Simulation summary

According to r2SCAN+rVV10, PdSiBr7 (P-1) (remark: the magnetic order is undecided) has a magnetic energy difference ΔE = E_other − EFM (lowest-energy other order) of 0.0 meV per magnetic atom.

At the r2SCAN level, ThOF2 (P63/mmc) shows a volume of 13.0 Å^3/atom.

According to r2SCAN+U, RbAgMnF6 (F-43m) has a net magnetization of 0.00 μB/atom.

At the r2SCAN level, Mn9Pt8B2 (Cmmm) shows a highest magnetic moment on any atom of 4.06 Bohr magnetons, a saturation magnetic polarisation Js of 0.00 T, an absolute DOS spin polarization at EF of 0.0 % and a magnetic energy difference ΔE = E_other − EFM (lowest-energy other order) of -77 meV per magnetic atom.